Simulation summary

compound & symmetry & case & functional & remark & result \\
\hline
trigonal Sn$_6$MgBa$_2$ & P-3m1 & (10-10) slab, thickness t = 6.0 Å & HSE06 & doubtful: it includes the strain energy of another functional's geometry & surface energy 0.40 J/m² \\
trigonal Cu$_2$Pd$_3$Mg & P-3m1 & - & r2SCAN+SOC & - & density of states within about 0.2 eV of the Fermi level 0.206 states/eV per atom \\
monoclinic Fe$_2$K$_6$O$_5$ & Cm & H$_\text{O}$ defect (site 2 of 3), 1 of 10 replaced & r2SCAN+rVV10 & - & net spin moment of the cell 1 μB; largest spin moment on one atom 3.337 μB \\
orthorhombic Al$_4$NiCoRu$_2$ & Cmmm & - & LDA (VWN) & - & density of states within about 0.4 eV of the Fermi level 0.383 states/eV per atom \\
SbSe2 & R-3m & sheet, 2 layers & PBEsol+D3(BJ) & - & density of states within about 0.2 eV of the Fermi level 0.651 states/eV per atom \\
rhombohedral Pd$_3$Fe & R-3m & (11-20) slab, thickness t = 4.1 Å & LDA & doubtful: it includes the strain energy of another functional's geometry & surface energy 2.33 J/m² \\
C15 TiCo2 & Fd-3m & Ga substituting for Co, 6.25% Ga & GGA-PBEsol & - & density of states within about 0.4 eV of the Fermi level 1.375 states/eV per atom \\
WPt3Ni & C2/c & - & GGA-PBEsol & without LO-TO splitting & top optical phonon 213 cm⁻¹ \\